Simulation summary

At the TASK level, an O vacancy with 2 N in place of 2 O beside it near the interface of amorphous HfO2 on amorphous In2O3 (0.0 Å into the amorphous HfO2 from interface 1) (remark: one site in one model; the defect moves or rebonds away from this site; includes a wider rearrangement of the stack; the same calculation in HSE06 missed its lab check) shows a +3/+2 CTL referenced to the VBM of amorphous In2O3 of 1.65 eV and a +2/0 CTL referenced to the VBM of amorphous In2O3 of 1.65 eV.